| Formula | Space group | Case | Theory | Remark | Result |
|---|---|---|---|---|---|
| Si adsorbed on free-standing monolayer 1T-HfS$_{2}$ | - | - | HSE06 hybrid DFT | such sites, shapes and spins missed their lab check | height of the Si atom above the outermost atomic plane (q = +1) 1.26 Å; Bader net charge on silicon in charge state +1 1.28 e; M$_{tot}$ (spin only, q = 0) 0.0 μ_B; nearest-neighbour Si–S distance in charge state 0 2.44 Å; height of the Si atom above the outermost atomic plane (q = 0) 1.21 Å; Bader net charge on silicon in charge state 0 0.78 e |
| aminated monoclinic HfO2(001), with 3.8 bridging NH2 and 3.8 bridging OH per nm² | - | band of the wag of NH2 bonded to two Hf (mixed with the twist of NH2 bonded to two Hf; one mode per cell) at the reacting site before the step N-H* + SiMe3(NMe2) → N-SiMe3* + HNMe2, 1.1 nm² cell | rev-vdW-DF2 | such values missed their lab check in r2SCAN+rVV10 | harmonic vibrational wavenumber ν̃ 711 1/cm |
| EtOH adsorbed on α-cristobalite SiO2(101) with 4.9 Si-H per nm² | - | 0.61 intact molecules per nm² | r2SCAN+rVV10 | - | net QTAIM charge of the adsorbate -0.01 e; VL shift upon adsorption -0.06 eV |
| Ge | Fd$\bar{3}$m | ordered alloy with Bi substituting for 1 of 16 Ge atoms, charge-neutral Ge$_{15}$Bi cell with F$\bar{4}$3m symmetry, under [111] uniaxial tensile stress, remaining stresses zero | r2SCAN meta-GGA | the structure may change to another form before the highest stress | shortest Ge–Ge bond length at peak stress among bonds present in the unstrained crystal 2.48 Å; largest separation of initially neighboring germanium atoms at the highest stress reached 3.04 Å; minimum Ge–Bi distance at maximum stress among atoms that are neighbors in the unstrained crystal 2.75 Å; max. Ge-Bi interatomic distance at max. stress (zero-strain neighbor list) 3.09 Å |
| a Si dangling bond (backed by three Si) near the interface of HfO2 on Si(001) | - | 0.7 Å into the Si from interface 2, the lower (001) face of Si against HfO2, total charge 0, reaction: among the atoms of Si-H + HCl, a step that breaks Si-H, O-H and Hf-Cl and forms Si-Cl, Hf-Cl, Hf-H and H-H | RPBE | one path at one site in one model; not checked against measurements | energy difference between final and initial states, E$_{f}$ − E$_{i}$ -0.17 eV |
| TiBr$_{4}$ adsorbed on the I-precovered Si-terminated C54-TiSi$_{2}$(111) surface (5.9 I/nm²) | - | A = 1.36 nm² | optB88-vdW//rev-vdW-DF2 | the same calculation in rev-vdW-DF2 missed its lab check on clean surfaces; the layer has a lower arrangement that the search missed | adsorption energy E$_{ads}$ (negative = bound) -0.69 eV |
| volume diffusion of aluminum in iridium | - | - | r2SCAN meta-GGA | this method missed its lab check | E$_{m}$ of the substitutional Al–Ir vacancy pair 2.50 eV |
| MgO | Fm-3m | Ti on Mg's site next to a vacancy of O, charge +1, spin 1/2, about C2v symmetry, nucleus: O with 5 Mg at 2.11 to 2.12 Å and 1 Ti at 2.13 Å, 2.13 Å from the atom with the most spin | DD-PBE0 on HSE06 geometries | - | ¹⁷O hyperfine coupling (A$_{xx}$ + A$_{yy}$ + A$_{zz}$)/3 -1.98 MHz; anisotropic ¹⁷O hyperfine coupling constant b (A∥ = a + 2b) -2.95 MHz; spin density integrated over the atom's Voronoi cell 0.023 electrons |
| thermal ALD of Ru on Ru(10-15) from Ru(chd)(CO)3, then HCOOH | - | doses: 10 Pa for 2 s then 100 Pa for 10 s, with 5 s purges, chd: 1,3-cyclohexadiene | a mean-field microkinetic model on rev-vdW-DF2 (worse than guessing on published processes) | this model missed its lab check; every site acts as a step edge in the model; the precursor already loosens a ligand as it lands; the model has no sink for the precursor's carbon, so any that stays limits growth; by-products leave only because the model's crowding weakens their binding; unlimited, CVD-like growth from an endless supply of gas; not yet steady | net growth per cycle (GPC) of Ru at 200 °C 0.59 atoms/nm² |
| gaseous BH3(NMe3) | - | name: trihydrido(trimethylamine)boron | binary-encounter-Bethe (BEB) theory on Hartree-Fock orbitals with an ωB97M-V threshold | this method missed its lab check | maximum of the total ionization cross section σ$_{ion}$(E) for electron collisions 13.5 Å² |
| a bilayer of BiTeI (I-Bi-Te from the bottom) on BiTeI (Te-Bi-I from the bottom) in AbC AbC stacking | - | sites lettered from the bottom, anions in capitals | optB86b-vdW | not checked against measurements | ω$_{shear}$ (rigid layers) 10.8 1/cm; layer-breathing mode (LBM) frequency for rigid layers 21.0 1/cm |
| hydroxylated beta-phase Ga$_{2}$O$_{3}$(010) carrying 5.8 on-top OH and 5.8 bridging OH per nm² | - | etch step *Ga + *OH + HCl(g) + H2O(g) → *Ga-Cl + H2O(g) + H2O(g) (HCl turning OH into H2O, with H2O as the proton's relay), in-plane cell area of 1.37 nm² | HSE06-D3(BJ)//r2SCAN+rVV10 | - | calculated HOMO–LUMO gap of the thin slab before the step, including surface states 4.62 eV; HOMO level of the slab before the etch step (E$_{vac}$ = 0) -7.80 eV; slab conduction band minimum (CBM) including surface states, relative to vacuum, before reaction -3.18 eV; calculated post-step slab gap (thin slab, incl. surface states, free of gaseous products) 4.21 eV; E$_{HOMO}$ − E$_{vac}$ of the slab (after the step, any gaseous product desorbed) -7.78 eV; vacuum-referenced energy of the slab's lowest unoccupied state after reaction and desorption of any volatile product -3.57 eV |